Computed values

When tau-MnAl (on the lattice of MnGa) is calculated with GGA-PBEsol, the magnetic moment per atom is 1.19 μB per atom. When tetragonal Ba<sub>2</sub>Fe<sub>2</sub>OS<sub>2</sub>F<sub>2</sub> (space group I4/mmm, no. 139) (-1.2% uniaxial strain along [001]) is calculated with GGA-PBE, the magnetic moment per atom is 0.87 μB per atom. When trigonal Ca<sub>5</sub>MnAl<sub>4</sub>Ge<sub>5</sub> (space group P3m1, no. 156) is calculated with GGA-PBE, the magnetic moment per atom is 0.26 μB per atom. When CoNiSn2 (space group Pmm2) is calculated with GGA-PBEsol, the magnetic moment per atom is 0.07 μB per atom. We ran WC on tetragonal Fe<sub>2</sub>PtNi<sub>9</sub> (space group P4/mmm, no. 123) and found that its magnetic moment per atom is 0.93 μB per atom. We ran r2SCAN meta-GGA on tetragonal perovskite CaMnO<sub>3</sub> and found that its magnetic moment per atom is 0.00 μB per atom. When cubic V<sub>6</sub>GaPb (space group Pm-3, no. 200) is calculated with GGA-PBEsol, the magnetic moment per atom is 0.22 μB per atom. We ran GGA-PBEsol on tetragonal MnFePd<sub>6</sub> (space group P4/mmm, no. 123) (+1.5% biaxial strain in the (001) plane, other dimensions held) and found that its magnetic moment per atom is 1.09 μB per atom. When orthorhombic NiCrO<sub>4</sub> (space group Pnma, no. 62) is calculated with r2SCAN meta-GGA, the magnetic moment per atom is 0.33 μB per atom. We ran GGA-PBE on trigonal MnNiBi<sub>2</sub> (space group P-3m1, no. 164) and found that its magnetic moment per atom is 1.01 μB per atom. When orthorhombic CaMnGeO<sub>4</sub> (space group Pnma, no. 62) is calculated with r2SCAN meta-GGA, the magnetic moment per atom is 0.00 μB per atom. When monoclinic Li<sub>2</sub>NiAlO<sub>4</sub> (space group C2/m, no. 12) (+0.75% biaxial strain in the (001) plane) is calculated with GGA-PBEsol, the magnetic moment per atom is 0.12 μB per atom.